DFT results

At the DFT (PBEsol) level, Sr3Sc2O5Te (P4/mmm) (remark: without LO-TO splitting) shows a highest optical phonon frequency at Γ of 739 cm^-1.
At the LAK level, MoRuAg (I4mm, No. 107) shows an enthalpy of formation of 0.36 eV/atom.